Simulation summary

| Crystal | Space group | Functional | Formation energy from the elements [eV atom⁻¹] |
|---|---|---|---|
| Sr3CaMnO6 | R-3c | r²SCAN+U | -2.9 |
| Ba3Zr2MoO9 | No. 12 | r²SCAN+U | -3.3 |